Crystal  Symmetry  Case  Theory  Formation energy [eV]
BiCuOSe  P4/nmm  neutral O vacancy, O-rich  DFT-r2SCAN  3.6
CaPtSn  Pnma, No. 62  neutral Ca-site vacancy (V$_{Ca}$), Ca-rich regime  DFT-r2SCAN  3.0
LaPdIn$_{4}$  Cmcm, No. 63  neutral Pd-site vacancy (V$_{Pd}$), Pd-rich regime  DFT-r2SCAN  1.6
VTc  Pm-3m, No. 221  neutral Tc-site vacancy (v$_{Tc}$), Tc-rich regime  DFT-r2SCAN  3.4